When AlGaSc₂ (Cmmm) (+0.8% biaxial strain in the (100) plane) is calculated with DFT (PBE), the maximum distance from Ga to its first-shell neighbors is 3.170 angstrom and the out-of-plane strain ε_⊥ for the (100) orientation is -0.696 %.
When Ga₃InSe₄ (Cm) (-1.6% biaxial strain in the (100) plane) is calculated with r2SCAN+D3(BJ), the maximum distance from Ga to its first-shell neighbors is 2.573 angstrom and the out-of-plane strain ε_⊥ for the (100) orientation is 1.067 %.
We ran r2SCAN+D3(BJ) on GaIn₃Se₃Te (Pm) (-0.75% biaxial strain in the (001) plane) and found that its maximum distance from Ga to its first-shell neighbors is 2.629 angstrom and its out-of-plane strain ε_⊥ for the (001) orientation is 0.546 %.
We ran DFT (PBEsol) on In3GaPAs3 (Pmm2) (-0.75% uniaxial strain along [100]) and found that its maximum distance from Ga to its first-shell neighbors is 2.490 angstrom and its mean ε_trans is 0.206 %.
We ran DFT (PBEsol) on Ga₂MgS₂Se₂ (C2) (+1.5% biaxial strain in the (001) plane) and found that its maximum distance from Ga to its first-shell neighbors is 2.415 angstrom and its out-of-plane strain ε_⊥ for the (001) orientation is -1.078 %.
We ran r2SCAN meta-GGA on GaIn₃N₄ (Pm) (+3% uniaxial strain along [010]) and found that its maximum distance from Ga to its first-shell neighbors is 2.062 angstrom and its mean ε_trans is -0.896 %.
When Al₂GaInO₆ (Cm) (-2% biaxial strain in the (010) plane) is calculated with DFT (PBEsol), the maximum distance from Ga to its first-shell neighbors is 2.098 angstrom and the out-of-plane strain ε_⊥ for the (010) orientation is 1.336 %.
We ran DFT (PBEsol) on Ga₃NP₂ (Cmc2₁) (+2.4% uniaxial strain along [001]) and found that its maximum distance from Ga to its first-shell neighbors is 2.033 angstrom and its mean ε_trans is -0.385 %.
We ran r2SCAN meta-GGA on AlAsGa₂Sb₂ (Imm2) (-1% biaxial strain in the (001) plane) and found that its maximum distance from Ga to its first-shell neighbors is 2.622 angstrom and its out-of-plane strain ε_⊥ for the (001) orientation is 0.903 %.
When Ga5AlP3As3 (Pmm2) (-2% uniaxial strain along [001]) is calculated with DFT (PBEsol), the maximum distance from Ga to its first-shell neighbors is 2.431 angstrom and the mean ε_trans is 0.649 %.
When Ga₃InN₄ (Cm) (-1.5% biaxial strain in the (100) plane) is calculated with DFT (PBEsol), the maximum distance from Ga to its first-shell neighbors is 2.006 angstrom and the out-of-plane strain ε_⊥ for the (100) orientation is 0.860 %.
When AlGa₃P₄ (Cm) (+2% biaxial strain in the (010) plane) is calculated with r2SCAN meta-GGA, the maximum distance from Ga to its first-shell neighbors is 2.401 angstrom and the out-of-plane strain ε_⊥ for the (010) orientation is -0.959 %.
When AlGa₃N₄ (Cm) (+3% uniaxial strain along [001]) is calculated with DFT (PBEsol), the maximum distance from Ga to its first-shell neighbors is 1.978 angstrom and the mean ε_trans is -0.701 %.
When InGaSe2 (I222) (-1% uniaxial strain along [010]) is calculated with DFT (PBEsol), the maximum distance from Ga to its first-shell neighbors is 3.378 angstrom and the mean ε_trans is 0.227 %.
We ran DFT (PBE) on In3GaP2As2 (Cm) (-2% biaxial strain in the (001) plane) and found that its maximum distance from Ga to its first-shell neighbors is 2.465 angstrom and its out-of-plane strain ε_⊥ for the (001) orientation is 1.673 %.
We ran DFT-LDA on Ga₂NbTi (Pmmm) and found that its maximum distance from Ga to its first-shell neighbors is 2.833 angstrom.
When GaIn₂SeTe₂ (Immm) (-1.5% uniaxial strain along [010]) is calculated with r2SCAN meta-GGA, the maximum distance from Ga to its first-shell neighbors is 3.008 angstrom and the mean ε_trans is 0.353 %.
We ran DFT (PBE) on ScInGa2N4 (Pm) (+3% uniaxial strain along [100]) and found that its maximum distance from Ga to its first-shell neighbors is 2.036 angstrom and its mean ε_trans is -0.721 %.
We ran DFT (PBEsol) on Al₂AsGa₂P₃ (Pm) (+1.2% uniaxial strain along [100]) and found that its maximum distance from Ga to its first-shell neighbors is 2.441 angstrom and its mean ε_trans is -0.289 %.
We ran DFT (PBEsol) on GaInN₃Sc (Cm) (+1.6% biaxial strain in the (100) plane) and found that its maximum distance from Ga to its first-shell neighbors is 2.040 angstrom and its out-of-plane strain ε_⊥ for the (100) orientation is -1.496 %.
We ran DFT (PBE) on AsGaInSb (Pmm2) and found that its maximum distance from Ga to its first-shell neighbors is 2.680 angstrom.
When CrGaF5 (Immm) (+3% biaxial strain in the (010) plane) is calculated with DFT (PBEsol), the maximum distance from Ga to its first-shell neighbors is 1.955 angstrom and the out-of-plane strain ε_⊥ for the (010) orientation is -1.547 %.
When alpha-gallium (-1.2% biaxial strain in the (001) plane) is calculated with DFT (PBEsol), the maximum distance from Ga to its first-shell neighbors is 2.744 angstrom and the out-of-plane strain ε_⊥ for the (001) orientation is 0.921 %.
When In4Ga4As7Sb (Amm2) (-1.6% uniaxial strain along [100]) is calculated with DFT (PBEsol), the maximum distance from Ga to its first-shell neighbors is 2.594 angstrom and the mean ε_trans is 0.422 %.